* amorphous Si74Mg20P6 oxide: r2SCAN+rVV10 (remark: a learned potential made the glass; the cells have voids; this method failed its lab check; its conductivities tend to be low) AF thermal conductivity at 100 K 0.465 W m⁻¹ K⁻¹, AF thermal conductivity at 150 K 0.646 W m⁻¹ K⁻¹, AF thermal conductivity at 200 K 0.770 W m⁻¹ K⁻¹, AF thermal conductivity at 250 K 0.858 W m⁻¹ K⁻¹, AF thermal conductivity at 400 K 1.01 W m⁻¹ K⁻¹, AF thermal conductivity at 500 K 1.07 W m⁻¹ K⁻¹